DFT results

crystal & method & remark & result \\
\hline
Pt$_{3}$Sn (111)/LaOCl (001) & r2SCAN+rVV10 with HSE06 band edges & - & Schottky barrier to the conduction band 2.49 eV \\
trigonal Ag$_{2}$F (10$\bar{1}$0)/orthorhombic CuSbS$_{2}$ (001) interface & r2SCAN+rVV10 with HSE06 band edges & this method failed a lab check: a barrier's change between two metals on one substrate & Schottky barrier to the conduction band 0.85 eV; Schottky barrier to the valence band 0.79 eV \\